According to derived from AMSET without the carriers' screening of phonons (r²SCAN's bands fitted to HSE06's, with spin-orbit coupling), and from the phonons' Boltzmann equation (r²SCAN), SrIn2N2 [R-3m] has a peak figure of merit with holes at 300 K for the calculated lattice of 0.0183.
According to derived from AMSET without the carriers' screening of phonons (r²SCAN's bands fitted to HSE06's, with spin-orbit coupling), and from the phonons' Boltzmann equation (r²SCAN+U), Tl2TiO3 [Pnma] has a peak figure of merit with holes at 300 K for the calculated lattice of 0.1089.
According to derived from AMSET without the carriers' screening of phonons (r²SCAN's bands fitted to HSE06's, with spin-orbit coupling), and from the phonons' Boltzmann equation (r²SCAN+rVV10), stannite Cu2ZnSiTe4 [I-42m] has a peak figure of merit with holes at 300 K for the calculated lattice of 0.063.
According to derived from AMSET without the carriers' screening of phonons (r²SCAN's bands fitted to HSE06's, with spin-orbit coupling), and from the phonons' Boltzmann equation (r²SCAN+rVV10), Cd2ZnTe3 [Cc] has a peak figure of merit with holes at 300 K for the calculated lattice of 0.053.